* Ge2HfY (Pmn21): r2SCAN bulk modulus 105 GPa
* hafnium diantimonide (C2/m): r2SCAN+rVV10 bulk modulus 86 GPa
* Nb12Sb7Te21 (R3m): r2SCAN+rVV10 bulk modulus 101 GPa
* As7BNi8TiZr7 (Cm): r2SCAN bulk modulus 170 GPa
* Ca2GeN2 (P42/mbc): r2SCAN bulk modulus 86 GPa
* CdLa2O2Se2 (P42/nmc): r2SCAN bulk modulus 69 GPa
* ordered Rb0.5Li0.5Sn (P-1): r2SCAN+rVV10 bulk modulus 16 GPa
* MoSi6Ta2 (C222): r2SCAN+rVV10 bulk modulus 206 GPa